Calculated properties

formula; space group; system; theory; remark; result
Cu2HgSnTe4; Ama2; -; BEEF-vdW; -; volume 32.2 Å3/atom
PbCd3S4; Pm; +1.5% biaxial strain in the (001) plane; HSE06; -; "longest S–X distance (X = first-shell neighbor) 2.939 Å; ε⊥ (normal to the (001) plane) -2.033 %"
Mn4Co3Ni; I4/mmm; -; MEAM (force field); -; volume 11.4 Å3/atom
Ag4Cd2SiGeSe4Te4; C2; -; HSE06; -; "calculated smallest valence-to-conduction band gap at the same k-point 1.243 eV; harmonic mean of the directional hole effective masses 0.290 m_0"
C6H16O4P2; P-1; -; rVV10; -; conduction-band effective mass 1.12 m_0
Ga8TeSe4S3; P3m1; at 1 GPa; mBEEF; -; calculated electronic band gap 0.70 eV
Ag3In2; Fddd; -; SevenNet-l3i5 (machine-learned potential); without LO-TO splitting; maximum zone-center phonon frequency (no LO-TO splitting) 139 cm-1
BaNbO3; Pm-3m; at 12 GPa; r2SCAN+rVV10; -; density of electronic states g(E) within roughly 0.2 eV on either side of the Fermi level 0.230 states/eV per atom
CaAl2Te4; I422; -; PBEsol; -; "Hill shear modulus 16.29 GPa; polycrystalline Young's modulus (Hill) 41.54 GPa; second-order elastic constant C11 38.66 GPa; second-order elastic constant C12 26.52 GPa; second-order elastic constant C13 17.25 GPa"
Cu3NbO4; I-42m; -; PBEsol; without LO-TO splitting; maximum zone-center phonon frequency (no LO-TO splitting) 682 cm-1
In4Ga3N6Sb; R3m; -; r2SCAN; -; "ρ_calc 6.356 g/cm^3; avg. NN distance rNN 2.095 Å; a-axis lattice constant 3.392 Å; unit cell dimension c 68.77 Å; average of the 4 shortest interatomic distances from the N site 2.095 Å"
Cs2BaSn2Te4; C2/m; -; WC; -; calculated electronic band gap 0.50 eV